Simulation summary

freestanding (10-10)-oriented film of wurtzite GaN (P63mc, 6 cation layers thick), 2×1 slab model with a 33 Å² cross section, 3 H2O added to each of its two faces
functional: one-shot HSE06 on r²SCAN+rVV10 orbitals and geometries
remark: not checked against measurements; some molecules are loosely bound and turn easily; sensitive to the arrangement of H; the k-mesh can miss a band edge
electron affinity measured from the bulk E_C to the mean of the two surface vacuum levels: 3.72 eV

BF3/hydroxylated m-ZrO2(-111), bridging OH density 4.5 nm⁻², 0.75 intact molecules per nm²
functional: r²SCAN+rVV10
remark: a bond of the surface opens
deformation energy of the substrate: 0.63 eV
molecular deformation energy on adsorption: 2.08 eV
interaction energy of adsorbate and substrate frozen in their adsorbed geometries: -5.00 eV
dispersion component of the adsorption energy from the nonlocal correlation functional: -0.30 eV
zero-point energy change upon adsorption (ΔZPE): 0.03 eV
highest harmonic vibrational frequency of the adsorbate: 1175 cm^-1